DFT results

With HSE06 hybrid DFT, we obtain for BeAl3SiAs5 (P2) a calculated band gap of 0.86 eV.
With r2SCAN meta-GGA, we obtain for Ca2Rh2Al (Immm) a cell volume per atom of 20.4 A^3/atom.
With r2SCAN meta-GGA, we obtain for Ni16CuSn3GePTeSe (I4mm) (remark: the magnetic order is undecided) a magnetic moment per atom of 0.02 μB/atom.
Calculations on Ti6C5 (C2/m) with a learned potential, on slabs that it relaxed and DFT didn't yield an average surface energy of the equilibrium crystal shape from slabs relaxed with a machine-learned potential rather than DFT of 2.35 J/m^2, an area fraction of the dominant facet family in the Wulff shape (MLIP-relaxed slabs, no DFT relaxation) of 63 %, a flatness of the equilibrium crystal shape from slabs relaxed with a machine-learning potential rather than DFT of 1.01, a Wulff shape elongation (MLIP-relaxed slabs, no DFT relaxation) of 1.01 and an equilibrium morphology sphericity (slabs optimised by ML potential, not by DFT) of 0.83.